Calculated properties

With r2SCAN, we obtain for v_{Si}-B_{Ge} in zinc-blende SiGe (an ordered alloy, charge +1, C3v symmetry, local vibrational mode: the 3rd highest of 4, in a phonon gap) (remark: its lab check passed, but had no case like this) a change in harmonic wavenumber when the defect's boron-11 atom is replaced by boron-10 of 4.2 1/cm.

Calculations on Si_{C}-Ga_{Si} in 4H-SiC (space group P63mc, No. 186) (4H polytype, charge 0, Cs symmetry, local vibrational mode: the highest of 2, in a phonon gap) with r2SCAN (remark: its lab check passed, but had no case like this) yield a change in harmonic wavenumber when the defect's silicon-28 atom is replaced by silicon-30 of -10.0 1/cm.

With r2SCAN, we obtain for the Mg_{Ga} defect in hexagonal GaN (charge -1, C3v symmetry, local vibrational mode: the highest of 2, 2-fold degenerate, in a phonon gap) (remark: its lab check passed, but had no case like this) a change in harmonic vibrational wavenumber when magnesium-26 replaces magnesium-24 in the defect center of -5.9 1/cm.

With r2SCAN, we obtain for H_{i}-H_{i} in ferroelectric orthorhombic HfO2 (charge -2, C1 symmetry, local vibrational mode: the 4th highest of 6) a harmonic isotopic wavenumber shift for H → D substitution at both H sites of the defect of -361.1 1/cm and a harmonic isotopic frequency ratio ω_H/ωD (D substituted at both H sites of the defect) of 1.380.

Calculations on S_{O}-Li_{Ga} in β-Ga2O3 (charge +2, at a 6-fold site of Ga and a 4-fold site of O, C1 but nearly Cs symmetry, local vibrational mode: the 2nd highest of 2, an asymmetric O-S-O stretch) with r2SCAN (remark: its lab check passed, but had no case like this) yield an isotopic shift of the harmonic frequency on replacing the defect's ³²S with ³⁴S of -7.8 1/cm.

With r2SCAN, we obtain for Si_{Al}-Si_{Al} in α-Al2O3 (charge -2, C3 symmetry, local vibrational mode: the highest of 2, 2-fold degenerate) (remark: its lab check passed, but had no case like this) a change in harmonic wavenumber when the defect's silicon-28 atom is replaced by silicon-30 of -11.5 1/cm.

Calculations on Mg on C's site next to interstitial H in C (space group Fd-3m) (charge 0, Cs symmetry, local vibrational mode: the highest of 2, mainly a stretch of C-H) with r2SCAN (remark: may depend on the cell's size and k-points; rough, as the stretch pulls hard on its neighbours) yield a H→D isotope shift of the defect's harmonic vibrational frequency of -1004.6 1/cm, a harmonic H/D frequency ratio with the defect's H replaced by D of 1.375 and a Δν_harm (¹²C→¹³C, one C at 1.04 Å from defect H) of -7.3 1/cm.

With r2SCAN, we obtain for B on Al's site next to interstitial N in wurtzite AlN (space group P63mc) (charge +2, Cs symmetry, local vibrational mode: the 3rd highest of 5) a change in harmonic wavenumber when the defect's boron-11 atom is replaced by boron-10 of 12.5 1/cm and a ν_harm(¹⁵N) − ν_harm(¹⁴N) for isotopic substitution of the defect N of -4.7 1/cm.

Calculations on Si on In's site next to Si on In's site in bixbyite In2O3 (space group Ia-3) (charge +2, C1 symmetry, local vibrational mode: the 4th highest of 8 found about its light atoms) with r2SCAN (remark: its lab check passed, but had no case like this; further local modes may be missing) yield a harmonic isotope shift for ²⁸Si → ³⁰Si at both Si atoms of the defect of -8.1 1/cm and a ¹⁶O → ¹⁸O isotope shift of the harmonic frequency for an O atom 1.69 Å from the defect Si atom of -17.7 1/cm.

With r2SCAN, we obtain for Al on Ga's site next to interstitial O in InGaZnO4 (space group P2/m) (Ga and Zn ordered in rows, charge -2, C1 symmetry, local vibrational mode: the highest of 3 found about its light atoms) (remark: its lab check passed, but had no case like this; the structure may be metastable in r2SCAN) a change in harmonic vibrational frequency upon ¹⁸O labeling of the ¹⁶O atom of the defect of -2.1 1/cm and a ¹⁶O → ¹⁸O isotope shift of the harmonic frequency for an O atom 1.75 Å from the defect Al atom of -27.2 1/cm.

Calculations on N_{S}-Cl_{S} in 2H-MoS2 (space group P63/mmc, No. 194) (2H polytype, at the measured lattice, charge -1, Cs symmetry, local vibrational mode: the 3rd highest of 4) with r2SCAN yield a ν_harm(¹⁵N) − ν_harm(¹⁴N) for isotopic substitution of the defect N of -15.7 1/cm.